Computed values

According to r2SCAN+rVV10, the band of the antisymmetric C-H stretch of CH3 bonded to N (the 3rd highest in wavenumber of 3 such; 2 modes per cell) at the reacting site after the step SiMe2(NMe2)2 → SiMe2(NMe2)* + NMe2* on bare monoclinic HfO2(-111) (1.3 nm² cell) (remark: the product may have lower forms) has an average bond length for the stretching mode of 1.105 Å and a longitudinal Cartesian force constant between the bonded atoms of 26.2 eV/Å².
At the PBEsol on HSE06 geometries level, the La-vacancy pair (La_Zr–v_O) in monoclinic ZrO2 (charge 0, spin 1/2, on the O site with 3 Zr at a mean 2.09 Å, about C1 symmetry, nucleus: O with 4 Zr at 2.09 to 2.28 Å, 2.09 Å from the atom with the most spin) shows a ¹⁷O isotropic hyperfine coupling constant of -5.95 MHz, a ¹⁷O anisotropic HFCC A_aniso (A∥ = A_iso + 2A_aniso) of -1.56 MHz, a quadrupolar coupling constant χ of oxygen-17 of -0.76 MHz and a N↑ − N↓ in the atom's Voronoi cell of 0.011 electrons.
According to r2SCAN meta-GGA, the B-C pair (B_Si–C_Si) in 3C-SiC [F-43m] (3C polytype, charge 0, Cs symmetry, local vibrational mode: the 5th highest of 6, in a phonon gap) (remark: its lab check passed, but had no case like this) has a ¹²C→¹³C isotope shift of the harmonic frequency for the defect's C atom of -3.7 cm⁻¹.
At the DFT (PBEsol) level, Ce:HfO2 in the antipolar Pbca phase, 12.5 cation% Ce (lattice-matched to the polar phase's (001) plane under -2% biaxial strain, own minimum-energy orientation, cation disorder from a single Hf28Ce4O64 SQS) (remark: not checked against measurements) shows an energy relative to the polar orthorhombic Pca2_1 film of -34.5 meV per formula unit.
At the level of a mean-field microkinetic model on RPBE//rev-vdW-DF2 (worse than guessing on published processes), thermally activated (plasma-free) ALD of NiAl on NiAl(100) with Al termination, half-cycles in the order NiCl2, Al(CH3)3 (doses: 10 Pa for 2 s then 100 Pa for 10 s, with 5 s purges) (remark: this model missed its lab check; growth may be false or begin too cold, as the functionals may put it too far downhill; growth from the precursor alone may be false; saturation is unsure, as dense layers rebuild the surface; no growth of NiAl, with solid C favoured; a gap in growth may be false, as a full layer can jam in the model) shows a net Al atom uptake per ALD cycle at 300 °C of 0.00 atoms/nm², a net Ni atom uptake per ALD cycle at 300 °C of 0.00 atoms/nm², a net Al atom uptake per ALD cycle at 400 °C of 0.00 atoms/nm² and a net Ni atom uptake per ALD cycle at 400 °C of 0.00 atoms/nm².
At the PBEsol ΔSCF on r2SCAN+rVV10 geometries level, an F atom (bonded to Ir of the surface; one of 2 alike) of reacted SF4 (split into F2OS (with O from the slab, on Ir) and 2 × F (on Ir)) on Ir(111)-(2×2) with 0.25 ML of O in fcc sites (0.98 nm⁻² coverage) (remark: not checked against measurements; other products may be lower) shows a ΔEB(F 1s) + Φ(adsorbate-free surface), relative to the average over 4 F bonded to S in gaseous SF4 of -6.10 eV.
According to r2SCAN+rVV10, the etch step (*NH)2(*O)Si(OH) + HF(g) + HF(g) → (*NH)2(*O)SiF + HF(g) + H2O(g) (HF replacing OH, with a second HF as the proton's relay) on amorphous Si2N2O surface bearing 1.7 NH2 groups, 3.4 OH groups and 3.4 NH groups per square nanometer (1.18 nm² slab cell, reaction at the Si with starting bonds of 1.62 and 1.66 Å to O and 1.70 and 1.73 Å to N, of which the 1.62 Å one is cleaved) (remark: this method missed its lab check on barriers; a higher saddle may lie on the way; its edge-sharing tetrahedra may be unusually reactive; one patch of a glass that a learned potential made; one site of one small amorphous model; the saddle covers only a later part of the step; the surface is metastable, as it has a lower form) has a forward barrier from the adsorbed state of 1.57 eV and a barrier height relative to the separated reactants of -0.22 eV.
According to r2SCAN meta-GGA, an O atom (bonded to 2 In and 2 Zn; 2.92 Å from the defect) at an O vacancy holding one H (charge +1; as H on metal; the missing O was bonded to 1 In and 3 Zn; nearest metals Zn at 1.7 Å, In at 1.9 Å, Zn at 2.2 Å, Zn at 2.7 Å and In at 3.3 Å) in amorphous In-Zn-O with In:Zn = 1:2 (remark: not checked against measurements; a learned potential made the glass; without the cell's charged background, about 0.2 eV higher per unit of positive charge; with the core hole its sign may differ) has a ΔEB(O 1s, initial state) with respect to the pristine-film O average of -0.03 eV and an initial-state O 1s core-level shift (CLS) from the same atom's binding energy in the pristine structure of 0.06 eV.